Relaxed structures from a DFT study of the reaction N2H4(g) → NH2* + NH2* (dissociative adsorption; NH2 goes to the N atom and NH2 to the In atom) at two bonded surface atoms (bare In and bare N) on clean InN(10-10)

They can include metastable forms and reference structures, such as a clean host or a free molecule. Learned potentials proposed many of the starting structures, and made any amorphous part.

A slab (H20In48N50), relaxed in r2SCAN+rVV10 with the first 48 atoms held:
118
Lattice="14.1508 0 0 0 11.4112 0 0 0 25" pbc="T T F"
H 0 5.147 6
H 3.538 5.147 6
H 7.075 5.147 6
H 10.613 5.147 6
H 0 10.852 6
H 3.538 10.852 6
H 7.075 10.852 6
H 10.613 10.852 6
H 0 2.487 6.701
H 3.538 2.487 6.701
H 7.075 2.487 6.701
H 10.613 2.487 6.701
H 0 8.193 6.701
H 3.538 8.193 6.701
H 7.075 8.193 6.701
H 10.613 8.193 6.701
In 0 0 7.658
In 3.538 0 7.658
In 7.075 0 7.658
In 10.613 0 7.658
N 0 2.165 7.658
N 3.538 2.165 7.658
N 7.075 2.165 7.658
N 10.613 2.165 7.658
In 0 5.706 7.658
In 3.538 5.706 7.658
In 7.075 5.706 7.658
In 10.613 5.706 7.658
N 0 7.87 7.658
N 3.538 7.87 7.658
N 7.075 7.87 7.658
N 10.613 7.87 7.658
In 1.769 2.853 8.68
In 5.307 2.853 8.68
In 8.844 2.853 8.68
In 12.382 2.853 8.68
N 1.769 5.018 8.68
N 5.307 5.018 8.68
N 8.844 5.018 8.68
N 12.382 5.018 8.68
In 1.769 8.558 8.68
In 5.307 8.558 8.68
In 8.844 8.558 8.68
In 12.382 8.558 8.68
N 1.769 10.723 8.68
N 5.307 10.723 8.68
N 8.844 10.723 8.68
N 12.382 10.723 8.68
N 1.783 2.135 10.715
N 5.3 2.132 10.691
N 8.851 2.132 10.691
N 12.368 2.135 10.715
In 1.772 5.649 10.742
In 12.378 5.649 10.742
In 5.297 5.653 10.734
In 8.854 5.653 10.734
N 1.771 7.835 10.706
N 5.294 7.831 10.698
N 8.857 7.831 10.697
N 12.38 7.835 10.706
In 1.773 11.367 10.743
In 5.294 11.372 10.721
In 8.857 11.372 10.721
In 12.378 11.367 10.743
In 0 2.839 11.7
In 3.559 2.843 11.735
In 10.592 2.844 11.735
In 7.076 2.883 11.664
In 3.538 8.548 11.703
In 7.075 8.503 11.68
In 10.613 8.548 11.703
In 0 8.554 11.693
N 7.075 10.654 11.692
N 0 4.995 11.767
N 3.539 4.999 11.779
N 7.076 5.036 11.758
N 10.612 4.999 11.779
N 0 10.709 11.777
N 3.547 10.706 11.79
N 10.604 10.706 11.789
N 7.075 2.113 13.642
In 7.076 11.383 13.714
N 0 2.12 13.794
N 3.573 2.127 13.827
N 10.578 2.127 13.827
N 0 7.822 13.777
N 3.562 7.822 13.796
N 7.076 7.83 13.785
N 10.589 7.822 13.795
In 3.58 5.645 13.903
In 7.076 5.649 13.892
In 10.571 5.645 13.903
In 0 5.663 13.879
In 0 11.373 13.898
In 3.544 11.388 13.899
In 10.607 11.389 13.899
In 1.783 3.009 14.545
In 12.368 3.008 14.544
In 1.775 8.695 14.539
In 5.319 8.734 14.549
In 8.833 8.734 14.549
In 12.376 8.695 14.538
In 5.387 2.93 14.676
In 8.764 2.93 14.677
N 1.777 5.032 14.819
N 12.374 5.032 14.819
N 1.778 10.716 14.837
N 12.373 10.717 14.837
N 5.327 4.986 14.856
N 8.824 4.986 14.856
N 5.361 10.771 14.857
N 8.79 10.772 14.857
H 5.998 0.639 16.13
H 8.151 0.64 16.13
N 6.339 1.58 16.459
N 7.81 1.581 16.459
H 6.017 1.714 17.412
H 8.131 1.713 17.413

A slab (H20In48N50), relaxed in r2SCAN+rVV10 with the first 48 atoms held:
118
Lattice="14.1508 0 0 0 11.4112 0 0 0 25" pbc="T T F"
H 0 5.147 6
H 3.538 5.147 6
H 7.075 5.147 6
H 10.613 5.147 6
H 0 10.852 6
H 3.538 10.852 6
H 7.075 10.852 6
H 10.613 10.852 6
H 0 2.487 6.701
H 3.538 2.487 6.701
H 7.075 2.487 6.701
H 10.613 2.487 6.701
H 0 8.193 6.701
H 3.538 8.193 6.701
H 7.075 8.193 6.701
H 10.613 8.193 6.701
In 0 0 7.658
In 3.538 0 7.658
In 7.075 0 7.658
In 10.613 0 7.658
N 0 2.165 7.658
N 3.538 2.165 7.658
N 7.075 2.165 7.658
N 10.613 2.165 7.658
In 0 5.706 7.658
In 3.538 5.706 7.658
In 7.075 5.706 7.658
In 10.613 5.706 7.658
N 0 7.87 7.658
N 3.538 7.87 7.658
N 7.075 7.87 7.658
N 10.613 7.87 7.658
In 1.769 2.853 8.68
In 5.307 2.853 8.68
In 8.844 2.853 8.68
In 12.382 2.853 8.68
N 1.769 5.018 8.68
N 5.307 5.018 8.68
N 8.844 5.018 8.68
N 12.382 5.018 8.68
In 1.769 8.558 8.68
In 5.307 8.558 8.68
In 8.844 8.558 8.68
In 12.382 8.558 8.68
N 1.769 10.723 8.68
N 5.307 10.723 8.68
N 8.844 10.723 8.68
N 12.382 10.723 8.68
N 1.783 2.135 10.708
N 5.305 2.13 10.699
N 8.837 2.136 10.704
N 12.383 2.128 10.702
In 1.771 5.65 10.739
In 5.304 5.654 10.735
In 8.846 5.653 10.737
In 12.382 5.655 10.738
N 1.767 7.833 10.703
N 5.304 7.833 10.7
N 8.848 7.833 10.701
N 12.38 7.838 10.706
In 1.769 11.368 10.736
In 5.302 11.367 10.727
In 8.847 11.37 10.731
In 12.379 11.36 10.741
In 0.005 2.842 11.694
In 3.556 2.849 11.727
In 10.612 2.845 11.691
In 7.059 2.861 11.706
In 3.537 8.539 11.697
In 7.076 8.53 11.692
In 0 8.553 11.695
In 10.611 8.553 11.699
N 7.073 10.685 11.741
N -0.001 4.996 11.766
N 3.54 5.004 11.771
N 7.075 5.014 11.766
N 10.614 5 11.77
N 0.001 10.707 11.772
N 3.542 10.695 11.763
N 10.606 10.707 11.778
N -0.001 2.116 13.781
N 3.556 2.123 13.795
N 7.067 2.124 13.751
N 10.62 2.116 13.776
N 0 7.823 13.779
N 3.547 7.816 13.786
N 7.074 7.823 13.787
N 10.599 7.83 13.788
In 7.082 11.387 13.808
In 3.57 5.644 13.895
In 0.006 5.666 13.88
In 7.051 5.65 13.892
In 10.603 5.67 13.887
In 3.525 11.383 13.853
In 10.605 11.376 13.896
In 14.149 11.372 13.891
In 1.778 3 14.532
In 8.836 2.993 14.514
In 12.384 3.011 14.539
In 1.773 8.7 14.543
In 5.308 8.707 14.549
In 12.38 8.702 14.544
In 8.835 8.725 14.552
In 5.324 2.93 14.75
N 1.776 5.021 14.818
N 8.836 5.011 14.822
N 12.381 5.032 14.821
N 1.776 10.722 14.83
N 5.315 10.741 14.83
N 12.377 10.722 14.83
N 5.313 4.995 14.859
N 8.814 10.753 14.853
H 5.376 0.586 16.074
N 5.556 1.521 16.547
H 7.404 0.733 16.668
H 7.318 2.309 17.129
N 6.85 1.408 17.199
H 4.872 1.62 17.291

A slab (H20In48N50), relaxed in r2SCAN+rVV10 with the first 48 atoms held:
118
Lattice="14.1508 0 0 0 11.4112 0 0 0 25" pbc="T T F"
H 0 5.147 6
H 3.538 5.147 6
H 7.075 5.147 6
H 10.613 5.147 6
H 0 10.852 6
H 3.538 10.852 6
H 7.075 10.852 6
H 10.613 10.852 6
H 0 2.487 6.701
H 3.538 2.487 6.701
H 7.075 2.487 6.701
H 10.613 2.487 6.701
H 0 8.193 6.701
H 3.538 8.193 6.701
H 7.075 8.193 6.701
H 10.613 8.193 6.701
In 0 0 7.658
In 3.538 0 7.658
In 7.075 0 7.658
In 10.613 0 7.658
N 0 2.165 7.658
N 3.538 2.165 7.658
N 7.075 2.165 7.658
N 10.613 2.165 7.658
In 0 5.706 7.658
In 3.538 5.706 7.658
In 7.075 5.706 7.658
In 10.613 5.706 7.658
N 0 7.87 7.658
N 3.538 7.87 7.658
N 7.075 7.87 7.658
N 10.613 7.87 7.658
In 1.769 2.853 8.68
In 5.307 2.853 8.68
In 8.844 2.853 8.68
In 12.382 2.853 8.68
N 1.769 5.018 8.68
N 5.307 5.018 8.68
N 8.844 5.018 8.68
N 12.382 5.018 8.68
In 1.769 8.558 8.68
In 5.307 8.558 8.68
In 8.844 8.558 8.68
In 12.382 8.558 8.68
N 1.769 10.723 8.68
N 5.307 10.723 8.68
N 8.844 10.723 8.68
N 12.382 10.723 8.68
N 1.779 2.136 10.707
N 5.306 2.129 10.701
N 8.835 2.134 10.706
N 12.383 2.128 10.701
In 1.77 5.652 10.738
In 5.307 5.653 10.736
In 8.843 5.652 10.738
In 12.382 5.656 10.737
N 1.766 7.833 10.701
N 5.307 7.834 10.701
N 8.847 7.833 10.702
N 12.382 7.837 10.705
In 1.767 11.369 10.733
In 5.309 11.365 10.73
In 8.843 11.367 10.736
In 12.382 11.361 10.74
In 0.003 2.845 11.691
In 7.061 2.848 11.718
In 10.611 2.845 11.69
In 3.554 2.851 11.718
In 3.536 8.54 11.691
In 7.077 8.543 11.693
In 0.001 8.553 11.696
In 10.612 8.553 11.695
N -0.001 5 11.768
N 3.538 5.004 11.767
N 7.075 5.002 11.766
N 10.614 4.999 11.768
N 0.004 10.707 11.773
N 3.54 10.695 11.753
N 7.072 10.698 11.765
N 10.61 10.706 11.772
N 3.548 2.121 13.786
N 7.062 2.122 13.784
N 10.618 2.117 13.774
N 14.146 2.117 13.775
N 0.005 7.828 13.782
N 3.535 7.821 13.778
N 7.078 7.818 13.778
N 10.61 7.827 13.781
In 3.533 11.38 13.84
In 0.005 5.672 13.883
In 3.562 5.654 13.887
In 7.05 5.651 13.886
In 10.607 5.67 13.882
In 0.004 11.375 13.891
In 7.076 11.381 13.862
In 10.611 11.375 13.889
In 1.771 3.003 14.523
In 8.841 3.002 14.519
In 12.382 3.011 14.537
In 1.773 8.715 14.546
In 5.307 8.695 14.533
In 8.84 8.711 14.544
In 12.382 8.707 14.544
In 5.302 2.949 14.717
N 1.775 5.021 14.819
N 8.838 5.02 14.82
N 12.382 5.031 14.823
N 1.785 10.739 14.84
N 5.301 10.722 14.831
N 8.834 10.734 14.838
N 12.382 10.727 14.829
N 5.306 5.014 14.853
H 4.675 0.134 16.486
N 5.386 1.947 16.798
H 3.531 1.207 16.919
H 6.309 1.524 16.884
N 4.46 0.877 17.178
H 5.345 2.648 17.535
